Hf3Sn5B4N4 (#8) by AM05 (remark: doubtful: it includes the strain energy of another functional's geometry) → formation energy -0.22 eV per atom